DFT results

With r2SCAN meta-GGA, we obtain for the (100) facet of Pt₂Co (space group I4/mmm, tetragonal) (6.7 Å film) a net magnetic moment μ of 1.0 μ_B/atom.